Simulation summary

DLPNO-CCSD(T)/CBS//B3LYP-D4 plus ωB97M-V/SMD solvation run on aqueous-phase scission of the silicon–oxygen bond in SiF3-OSiH3 (a molecular model for SiO2) by HF, 1 M etchant, 4 more waters treated explicitly, associative channel (remark: this method missed its lab check) finished: complexation free energy at 25 °C (reactant complex minus separated reactants) = 27.6 kJ mol⁻¹, free energy of intermediate 1 (adduct) at 25 °C with respect to the separated reactants = 4.7 kJ mol⁻¹, ΔG‡(TS2) with respect to the separated reactants for Si–O bond formation at 25 °C = 23.6 kJ mol⁻¹, relative free energy at 25 °C of the adduct formed as the second intermediate, with the sum of the isolated reactants set to zero = 18.4 kJ mol⁻¹, relative Gibbs energy of intermediate 3 (adduct, 25 °C, separated reactants = 0) = 3.6 kJ mol⁻¹, ΔG‡ of TS4 (Si–O bond scission) measured from the separated reactants at 25 °C = 26.6 kJ mol⁻¹
ωB97M-V/C-PCM//B3LYP-D4 run on water-induced Zr–O bond scission in aqueous Zr(OH)3-OZr(OH)3 (a molecular model of ZrO2), hydrolysis pathway, in pure water, 2 extra water molecules treated explicitly (remark: this method missed its lab check; includes the metal's uptake of water; the metal may hold too few waters; forms with a further bridge, which can be much lower, were left out) finished: complexation free energy at 25 °C (reactant complex minus separated reactants) = -104.1 kJ mol⁻¹, relative Gibbs energy of the post-reaction complex (25 °C, separated reactants as zero) = -39.7 kJ mol⁻¹
LC-ωPBE-D3(BJ)/SMD//B3LYP-D4 run on Nb–O bond cleavage in NbO(OH)2-ONbO(OH)2 (a cluster model of Nb2O5) by HF2⁻ in aqueous solution, 3 additional explicit H₂O, etchant at 1 mol L⁻¹, path starting with binding of the new group at the metal center (remark: this method missed its lab check; includes the metal's uptake of water; the metal may hold too few waters; forms with a further bridge, which can be much lower, were left out) finished: complexation free energy at 25 °C (reactant complex minus separated reactants) = -18.9 kJ mol⁻¹, ΔG‡(TS2) with respect to the separated reactants for Nb–F bond formation at 25 °C = -40.5 kJ mol⁻¹, ΔG(IM2) relative to isolated reactants (bond unbroken, new metal-bound group other than H₂O, T = 25 °C) = -97.0 kJ mol⁻¹, relative Gibbs energy of the post-reaction complex (25 °C, separated reactants as zero) = -76.1 kJ mol⁻¹
DLPNO-CCSD(T)/CBS//B3LYP-D4 plus ωB97M-V/SMD solvation run on water-induced Si–O bond scission in aqueous SiF3-OSiH3 (a molecular model of SiO2), associative reaction in pure water with 2 more waters included explicitly (remark: this method missed its lab check) finished: complexation free energy at 25 °C (reactant complex minus separated reactants) = 25.3 kJ mol⁻¹, free energy of intermediate 1 (adduct) at 25 °C with respect to the separated reactants = 19.6 kJ mol⁻¹, G_rel of the 2nd TS (H transfer, 25 °C, reference: reactants at infinite separation) = 42.5 kJ mol⁻¹, relative free energy at 25 °C of the adduct formed as the second intermediate, with the sum of the isolated reactants set to zero = 31.1 kJ mol⁻¹, TS3 free energy referenced to the free reactants (H transfer, 25 °C) = 41.0 kJ mol⁻¹, relative Gibbs energy of intermediate 3 (adduct, 25 °C, separated reactants = 0) = 38.5 kJ mol⁻¹